Computed values

Crystal	Symmetry	Case	Functional	Remark	Result
Li6S2Se	I4/mmm	+1.5% biaxial strain in the (001) plane, other dimensions held	PBEsol	without LO-TO splitting	ω_max(Γ) 468 cm-1
monoclinic Tl2K3RbI6	C2	-	PBEsol	-	static dielectric constant 9.7
monoclinic ordered TiGe0.5Si1.5	C2	-	HSE06	-	calculated E_gap 0.00 eV
ScPt2In	P4/mmm	-	PBEsol	-	lattice parameter a 3.435 Å; unit-cell parameter c 5.865 Å; crystallographic density Dx 13.20 g cm⁻³; mean nearest-neighbour distance 2.834 Å